ferroelectric LiTaO₃, uniaxial [112̄0] strain of +0.75%
functional: PET-MAD-S 1.6+D3(BJ) (machine-learned potential)
remark: without LO-TO splitting
ω_max(Γ): 911 cm-1

tetragonal ZrCuSi₂ in P4/nmm, -3% (001) biaxial strain
functional: r2SCAN
remark: without LO-TO splitting
ω_max(Γ): 376 cm-1